Simulation summary

electron-impact ion-pair formation from gas-phase VOCl2 giving VOCl⁺ and Cl⁻ / ωB97M-V//ωB97X-D3(BJ) (remark: not checked against measurements) / thermochemical reaction threshold ΔE(0 K) 9.22 eV
monoclinic HfO2 (P21/c), Ti on Hf's site next to a vacancy of O, charge -2, spin 1, on the O site with 4 Hf at a mean 2.20 Å, about C1 symmetry, nucleus: O with 2 Hf at 1.98 to 2.06 Å and 1 Ti at 2.13 Å, 2.13 Å from the atom with the most spin / DFT-HSE06 / p contribution to the site's PAW-sphere spin magnetisation -0.005 electrons
Ge (Fd-3m), interstitial Ag at the coherent twin boundary on (111), charge +1, relative to its lowest site in the bulk / HSE06 on r2SCAN geometries (VASP) (remark: not checked against measurements) / site energy ΔE for 6-fold Ge coordination, 0.0 Å from the central plane of the planar defect -0.226 eV
TiSi2 (Fddd), Ag on Si's site, with a the shortest axis and c the longest / DFT-r2SCAN (remark: not checked against measurements) / formation energy relative to the most stable Ag site in the extreme Ti-rich limit, where a native defect has zero formation energy 0.00 eV / formation energy relative to the most stable Ag site in the extreme Si-rich limit, where a native defect has zero formation energy 3.45 eV / E_f − E_f,min for Ag sites at mid-range chemical potentials 0.71 eV
one Li atom on unsupported monolayer 1H-MoS2 with a 21.8° tilt boundary of pentagon-heptagon pairs, S-S bonded / r2SCAN+rVV10 (remark: this method missed its lab check) / E_ads at the most favorable site, referenced to the isolated atom, positive for binding 3.04 eV / saddle-point energy for passing through, measured from the free-atom limit -1.89 eV / ΔE at the most stable site vs. bulk Li -1.42 eV / formation energy of the pass-through transition state, referenced to bulk Li -0.27 eV / energy at the global minimum site vs. adatom on the pristine sheet -1.14 eV / energy of the penetration transition state referenced to the adatom on the pristine sheet 0.02 eV
Nb3PbS6 (P6_3/mcm, no. 193), at the r2SCAN equilibrium geometry / PBEsol + Boltzmann transport with a constant mean free path (remark: the same calculation in r2SCAN missed its lab check; so anisotropic that a polycrystal's value can lie far from the mean) / ordinary R_H at 295 K (H ∥ a, low-field limit, negative if electron-like) 8.79 ×10⁻¹⁰ m³/C / R_H (ordinary, B → 0, B ∥ c, T = 295 K, negative if electron-like) 16.0 ×10⁻¹⁰ m³/C / orientation-averaged normal Hall coefficient at 295 K (low field, negative for n-type conduction) 11.2 ×10⁻¹⁰ m³/C
otherwise clean GaAs(111)A-2×2, reaction AsH3(g) + CH3* → AsH2* + CH4(g) (exchange with a surface group; the molecule's H atom bonds to the surface group's C atom, and the rest of the molecule stays on the surface) at a surface Ga atom, a neighbouring As bears H, 1.66 nm² cell / transition-state theory on rev-vdW-DF2//r2SCAN+rVV10 (remark: not checked against measurements) / log rate (base 10, s⁻¹ per free site) with the gas at 1 Torr as the initial state, at 400 °C -2.8 / log rate (base 10, s⁻¹ per free site) with the gas at 1 Torr as the initial state, at 550 °C -1.9 / log rate (base 10, s⁻¹ per free site) with the gas at 1 Torr as the initial state, at 700 °C -1.2 / common logarithm of the rate constant in s⁻¹ for the adsorbed reactant to cross the barrier at 400 °C 4.7 / common logarithm of the rate constant in s⁻¹ for the adsorbed reactant to cross the barrier at 550 °C 6.0 / common logarithm of the rate constant in s⁻¹ for the adsorbed reactant to cross the barrier at 700 °C 6.9
gas-phase reaction Al(dmap)I2 → Al(CH3N(CH2)CH3)I2 + CH3CHO, dmap: 1-dimethylamino-2-propoxide / r2SCAN-D4//PBE0-D3(BJ) (remark: not checked against measurements) / molar enthalpy of reaction at 298 K 264.1 kJ/mol
beta-N4Si3, nitrogen–silicon divacancy (VN–VSi), charge 0, spin 1/2, on the N site with 3 Si at a mean 1.73 Å, about Cs symmetry, nucleus: N with 2 Si at 1.71 Å, with the most spin / PBEsol on HSE06 geometries / isotropic part of the nitrogen-14 hyperfine tensor 27.4 MHz / dipolar hyperfine coupling T of ¹⁴N (A∥ = A_iso + 2T) 26.2 MHz / ¹⁴N nuclear quadrupole coupling constant 2.76 MHz / Voronoi spin population of the atom 0.559 electrons
NF2 adsorbate on a hydroxylated α-Al2O3(0001) surface with a bridging OH coverage of 15.3 per nm², intact molecule, surface coverage 0.73 nm^-2 / ωB97M-V//r2SCAN+rVV10 (remark: not checked against measurements) / adsorption energy, negative when adsorption is favourable -0.22 eV
rutile-structured TiO2 with Ti-site co-substitution of 1 Al and 1 Ta per 8-f.u. supercell, pseudomorphic (110) film on SnO2, lowest-energy arrangement identified, monoclinic Cm, parent rutile axes, a ≤ b / PBEsol on r2SCAN+rVV10 geometries (remark: not checked against measurements; functionals give different space groups; for one orientation of the dopants) / average titanium Born charge along a 5.60 e / mean titanium dynamical effective charge along the b axis 5.60 e / average Born effective charge of Ti along the c axis 5.93 e / average aluminum Born charge along a 3.68 e / mean aluminum dynamical effective charge along the b axis 3.68 e / average Born effective charge of Al along the c axis 4.19 e
polar o-phase (Pca21) ZrO2 (100) film with 6 layers of metal ions and vacuum on both sides, polar c axis, 1 O adsorbed as peroxide per 26 Å² cell on each surface / r2SCAN+rVV10 (remark: not checked against measurements; it may have no barrier to the lower form; only metastable) / normalised mid-film polar displacement δ/δ_bulk along the bulk displacement direction 80 % / magnitude of the cation off-centring relative to the anions, parallel to the surface, at the centre of the film 0.233 angstrom / absolute value of the out-of-plane polar displacement u_OOP (cations relative to anions, slab centre) 0.000 angstrom
solid Sn(C10H22Se2)Cl4 (C10H22Se2 has SMILES CCCC[Se]CC[Se]CCCC), molecular crystal, space group C2/c, 2 formula units per primitive cell / r2SCAN-D4//rev-vdW-DF2 (remark: the same calculation in rev-vdW-DF2 missed its lab check on differences between like compounds) / magnitude of the static lattice energy (vibrations neglected) 167.9 kJ/mol / ΔH_subl at T = 298 K 163.6 kJ/mol / van der Waals (D4) contribution to the static-lattice sublimation energy 78.7 kJ/mol
amorphous In-Ga-Zn oxide (In:Ga:Zn = 3:2:1), O atom (bonded to 1 In and 2 Ga; 2.70 Å from the defect) at an O vacancy (charge +2; the missing O was bonded to 2 In and 1 Ga; nearest metals In at 2.2 Å, Ga at 2.3 Å, In at 2.6 Å, In at 3.0 Å and Ga at 3.4 Å) / DFT-r2SCAN (remark: not checked against measurements; a learned potential made the glass; without the cell's charged background, about 0.2 eV higher per unit of positive charge; with the core hole its sign may differ) / initial-state oxygen 1s core-electron binding energy minus its mean value in the film without defects 0.39 eV / initial-state O 1s core-level binding energy shift relative to the same atom in the defect-free structure 0.25 eV
CHNH(a) → CNH(a) + H(a) on TiN(100)-N/Ti / harmonic transition-state theory on optB88-vdW//rev-vdW-DF2 (remark: the same calculation in rev-vdW-DF2 missed its lab check on barriers) / log₁₀ of the forward rate constant k_f (s⁻¹) at 200 °C -1.7 / log₁₀ of the forward rate constant k_f (s⁻¹) at 300 °C 0.8 / log₁₀ of the forward rate constant k_f (s⁻¹) at 400 °C 2.6 / log10(k_rev/s⁻¹) at 300 °C, per site at unit coverages 10.8
monoclinic Ga2O3, O interstitial (O_i), charge -1, spin 1/2, about Ci symmetry, nucleus: O with 2 Ga at 2.00 Å and 2 O at 2.13 Å, part of the defect and with the most spin / DFT-HSE06 (remark: this charge is never the stable one) / isotropic part of the ¹⁷O hyperfine tensor -44.2 MHz / anisotropic ¹⁷O hyperfine coupling constant b (A∥ = a + 2b) -117 MHz / ¹⁷O C_Q -10.0 MHz / EFG asymmetry parameter η 0.68 / Voronoi spin population of the atom 0.698 electrons / s-projected spin magnetization within the atom's PAW sphere 0.011 electrons
α-quartz O2Si (P3_221, no. 154), N-Sn pair (NO–SnSi), charge state -1 / DFT-r2SCAN (remark: such values missed their lab check) / ΔE_B(Si 2p) w.r.t. perfect bulk (initial-state approx., 1 atom, 2.2 Å from defect center) -1.94 eV / initial-state O 1s core-level binding-energy shift relative to the perfect crystal, averaged over 2 atoms 2.5 Å from the defect center -1.39 eV / ΔE_B(O 1s) w.r.t. perfect bulk (initial-state approx., 1 atom, 2.6 Å from defect center) -1.42 eV / ΔE_B(O 1s) w.r.t. perfect bulk (initial-state approx., 1 atom, 3.0 Å from defect center) -1.04 eV / ΔE_B(O 1s) w.r.t. perfect bulk (initial-state approx., 1 atom, 3.1 Å from defect center) -0.76 eV / ΔE_B(O 1s) w.r.t. perfect bulk (initial-state approx., 1 atom, 3.3 Å from defect center) -1.21 eV
SiH(NMe2)3 adsorbed on hydroxylated bixbyite Y2O3(111), with 3.1 bridging OH per nm², intact molecule, surface coverage 0.52 nm^-2 / RPBE-D3//r2SCAN+rVV10 (remark: not checked against measurements) / adsorption energy, negative when adsorption is favourable -0.91 eV
wurtzite-phase Al0.67Sc0.33N(0001) layer between two platinum (111) contacts held at the same potential, 8 cation planes thick, ordered alloy with zigzag chains of the rarer cation, fcc Pt strained to fit the film, abrupt single-domain model, with 1/3 N added for each outermost cation at its top interface, polarized away from the top interface, planes counted from the interface that the polarization points away from / r2SCAN+rVV10 (remark: not checked against measurements) / out-of-plane polar cation–anion displacement in cation layer 1 0.40 angstrom / out-of-plane polar cation–anion displacement in cation layer 2 0.50 angstrom / out-of-plane polar cation–anion displacement in cation layer 3 0.50 angstrom / out-of-plane polar cation–anion displacement in cation layer 4 0.50 angstrom / out-of-plane polar cation–anion displacement in cation layer 5 0.50 angstrom / out-of-plane polar cation–anion displacement in cation layer 6 0.50 angstrom
clean (111) facet of Cu, reaction [C5H7O2]* + HfI4 → I* + [C5H7O2]HfI3* at a full inhibitor layer of acetylacetone (enol) (bound by Hacac → C5H7O2* + ½ H2; 2.7 per nm²), 1.48 nm² supercell / r2SCAN+rVV10 (remark: not checked against measurements; from a constrained structure, not a true saddle; the top may be a constrained point on the way into the layer) / E_TS relative to the separated reactants -0.38 eV
acetone adsorbed on Ir(111), with a quarter layer of O in fcc hollows (2×2), intact molecule, surface coverage 0.98 nm^-2 / r2SCAN+rVV10 / shortest bond from adsorbate O to surface Ir 2.12 angstrom / largest Δd(C-O) on adsorption 0.026 angstrom / largest change in carbon-carbon bond length on adsorption -0.026 angstrom
substitutional P on the Rh site 0.5 Å below the Si-terminated (011) surface of MnP-type RhSi, b < a < c setting, P relaxes off-site / r2SCAN+rVV10 on rescaled rev-vdW-DF2 geometries (remark: the same calculation in rev-vdW-DF2 missed its lab check on pure metals; reference state: a whole plane shifted sideways, so it may depend on the slab's size) / impurity segregation energy, E(this site) − E(same site type 3.3 Å deep) -1.41 eV
gaseous ZrCl4(py), name: tetrachloro(pyridine)zirconium / ωB97X-D3(BJ) / maximum bond angle θ(Cl-Zr-N) 178 deg
Au (Fm-3m), in shear on (001) along [100], other stresses relaxed / DFT-PBEsol (remark: so low a stress is rough, and there may be a later peak) / true (Cauchy) shear stress when sheared by 1.4% 0.46 GPa / true (Cauchy) shear stress when sheared by 3.5% 1.07 GPa / true (Cauchy) shear stress when sheared by 5.2% 1.32 GPa / true (Cauchy) shear stress when sheared by 6.1% 1.38 GPa / true (Cauchy) shear stress when sheared by 7% 1.35 GPa / true (Cauchy) shear stress when sheared by 7.9% 1.33 GPa